First-principles data

Q: What does DFT-LDA give for SiGe2N4 (P21/m, monoclinic) (biaxially strained by +0.5% in the (001) plane)?
A: The energy relative to the unstrained structure is 0.695 meV per atom and the average in-plane stress (tensile positive) is 1.991 GPa.